DFT results

Ag substituting for Si in SnSiO4 (space group Cmmm) (1 in 4) was studied in GGA-PBEsol, where its net spin magnetisation per cell equals 0.944 μ_B and its maximum local spin moment equals 0.281 μ_B.
An I atom occupying a Se lattice site (next to 3 Bi) in a sheet of Bi3SbSe3Te3 (1 in every 6 substituted) was studied in r²SCAN (remark: doubtful), where its net spin magnetisation per cell equals 0.333 μ_B and its maximum local spin moment equals 0.028 μ_B.
Within r²SCAN+rVV10, As substituting for O (next to 6 Mg) in Mg6CdZnO8 (space group P4/mmm) (1 in 16) is found to have a net spin magnetisation per cell of 0.997 μ_B and a maximum local spin moment of 0.285 μ_B.
Within r²SCAN, N substituting for O (next to 2 Nb) in K2SbNbO6 (space group Amm2) (8.33% N) is found to have a net spin magnetisation per cell of 1.042 μ_B and a maximum local spin moment of 0.567 μ_B.
Neutral interstitial Li in zinc-blende GeC (space group F-43m) (supercell of 32 atoms) was studied in mBJ (remark: doubtful: the moment doesn't fit the electron count, so bands are partly filled on this k-mesh), where its net spin magnetisation per cell equals 0.778 μ_B and its maximum local spin moment equals 0.018 μ_B.
A neutral Al vacancy (next to 2 As and 2 P) in Al5PSbAs3 (space group P1) (supercell of 30 atoms) was studied in LDA (remark: doubtful), where its net spin magnetisation per cell equals 0.379 μ_B and its maximum local spin moment equals 0.087 μ_B.
A neutral S vacancy in Hf3SSe5 (space group P3m1) (63-atom cell) was studied in GGA-PBE (remark: doubtful), where its net spin magnetisation per cell equals 0.000 μ_B.
Within LDA, an As atom occupying a S lattice site (site 4 of 6) in WMo3S6Se2 (space group P3m1) (1 in every 18 substituted) (remark: doubtful) is found to have a net spin magnetisation per cell of 0.004 μ_B and a maximum local spin moment of 0.001 μ_B.
A neutral Ba vacancy in tetragonal BaTiO3 (supercell of 40 atoms) was studied in WC (remark: doubtful: the moment doesn't fit the electron count, so bands are partly filled on this k-mesh), where its net spin magnetisation per cell equals 1.77 μ_B and its maximum local spin moment equals 0.104 μ_B.
A N atom occupying an O lattice site (next to 1 Sn and 1 Zr) in Ba2ZrSnO6 (space group P4/mmm) (1 in every 24 substituted) was studied in GGA-PBEsol, where its net spin magnetisation per cell equals 1 μ_B and its maximum local spin moment equals 0.576 μ_B.
Within GGA-PBEsol, a neutral Zr vacancy in ferroelectric orthorhombic ZrO2 (supercell of 24 atoms) is found to have a net spin magnetisation per cell of 4 μ_B and a maximum local spin moment of 0.814 μ_B.
Within GGA-PBEsol, a neutral In vacancy (next to 3 As and 1 P) in CuPt-ordered In2PAs (space group R3m) (28-atom cell) (remark: doubtful) is found to have a net spin magnetisation per cell of 0.179 μ_B and a maximum local spin moment of 0.032 μ_B.
Within WC, an O atom occupying a N lattice site (site 2 of 4) in TiMoN2 (space group P3m1) (x_O = 6.25%) (remark: doubtful) is found to have a net spin magnetisation per cell of 0.030 μ_B and a maximum local spin moment of 0.006 μ_B.
A Br atom occupying a Se lattice site (site 1 of 2) in Mo2SSe2Te (space group P3m1) (1 in every 8 substituted) was studied in PBE+D3(BJ) (remark: doubtful), where its net spin magnetisation per cell equals 0.102 μ_B and its maximum local spin moment equals 0.028 μ_B.
Within GGA-PBEsol, Ni substituting for Al (next to 1 As and 3 P) in Ga3Al2P3As2 (space group Cm) (1 in 6) (remark: doubtful: the moment doesn't fit the electron count, so bands are partly filled on this k-mesh) is found to have a net spin magnetisation per cell of 1.548 μ_B and a maximum local spin moment of 0.654 μ_B.
A Ni atom occupying an In lattice site in ZnInAlO4 (space group Imma) (1 in every 4 substituted) was studied in PBEsol+U, where its net spin magnetisation per cell equals 1 μ_B and its maximum local spin moment equals 0.968 μ_B.
Ga substituting for Si in MnSiN2 (space group Pna21) (1 in 8) was studied in GGA-PBEsol (remark: doubtful), where its net spin magnetisation per cell equals 0.103 μ_B and its maximum local spin moment equals 3.368 μ_B.
A neutral Si vacancy (site 1 of 2) in Ge3Si3N8 (space group C2) (supercell of 28 atoms) was studied in PBEsol+D3(BJ), where its net spin magnetisation per cell equals 4 μ_B and its maximum local spin moment equals 0.242 μ_B.
Within GGA-PBEsol, a neutral As vacancy (site 1 of 2) in B3As2Sb (space group P3m1) (supercell of 24 atoms) is found to have a net spin magnetisation per cell of 1 μ_B and a maximum local spin moment of 0.124 μ_B.
Within r²SCAN+rVV10, a neutral Si vacancy in LuScSi2O7 (space group C2) (33-atom cell) is found to have a net spin magnetisation per cell of 4 μ_B and a maximum local spin moment of 0.871 μ_B.
A neutral Ti vacancy in Sr2TiMnO6 (space group Fm-3m) (40-atom cell) was studied in GGA-PBEsol (remark: not the ground state), where its net spin magnetisation per cell equals 7.999 μ_B and its maximum local spin moment equals 2.413 μ_B.
Within GGA-PBEsol, a H atom occupying an O lattice site (next to 1 Ge, 1 Si and 1 Sn) in SnGeSi2O8 (space group Cmm2) (x_H = 6.25%) (remark: doubtful) is found to have a net spin magnetisation per cell of 0.117 μ_B and a maximum local spin moment of 0.030 μ_B.
A neutral Se-on-Cd antisite (7-fold site) in BaCd2CSe (space group P3m1) (under -1% of biaxial strain in the (0001) plane (on the ordered crystal's own axes), 30-atom cell) was studied in WC, where its net spin magnetisation per cell equals 2.025 μ_B and its maximum local spin moment equals 1.097 μ_B.
Ga12SbTe8Se3 (space group P3) (two widely spaced dopants) was studied in PBE+D3 (remark: doubtful), where its net spin magnetisation per cell equals 0.249 μ_B and its maximum local spin moment equals 0.024 μ_B.
A Se atom occupying a Cl lattice site in Rb2MoAgCl6 (space group Fm-3m) (1 in every 18 substituted) was studied in GGA-PBE, where its net spin magnetisation per cell equals 8 μ_B and its maximum local spin moment equals 2.853 μ_B.
A W atom occupying an In lattice site (site 3 of 3) in In3GaO6 (space group R3) (1 in every 12 substituted) was studied in revPBE (remark: doubtful: the moment doesn't fit the electron count, so bands are partly filled on this k-mesh), where its net spin magnetisation per cell equals 2.037 μ_B and its maximum local spin moment equals 1.393 μ_B.
A Cl atom occupying a Se lattice site in MnSe (space group R-3m) (1 in every 14 substituted) was studied in GGA-PBEsol (remark: doubtful), where its net spin magnetisation per cell equals 0.000 μ_B and its maximum local spin moment equals 3.946 μ_B.
N substituting for O (site 2 of 6) in Hf2ZrTiO8 (space group Pmm2) (1 in 16) was studied in PBE+U, where its net spin magnetisation per cell equals 1 μ_B and its maximum local spin moment equals 0.575 μ_B.
Within PBE+D3(BJ), an In atom occupying a Mn lattice site in MnCl2 (space group Ccce) (1 in every 8 substituted) is found to have a net spin magnetisation per cell of 4.001 μ_B and a maximum local spin moment of 4.283 μ_B.
Within PW91, a neutral Si vacancy (site 1 of 4) in SnSi4C5 (space group P3m1) (supercell of 30 atoms) (remark: doubtful: the moment doesn't fit the electron count, so bands are partly filled on this k-mesh) is found to have a net spin magnetisation per cell of 1.129 μ_B and a maximum local spin moment of 0.248 μ_B.
A Ga atom occupying a Si lattice site (site 2 of 4) in SiO2 (space group P1) (1 in every 8 substituted) was studied in rSCAN, where its net spin magnetisation per cell equals 1 μ_B and its maximum local spin moment equals 0.211 μ_B.
A neutral P interstitial in Ga2AlNP2 (space group Imm2) (supercell of 30 atoms) was studied in mBJ, where its net spin magnetisation per cell equals 1 μ_B and its maximum local spin moment equals 0.287 μ_B.